Computed values

Calculations on BiCaF₆ in C2/m with r2SCAN+D3(BJ) yield a formation energy of -2.88 eV/atom. With TM, we obtain for Zr₄CN in Cmmm a formation energy of -1.02 eV/atom.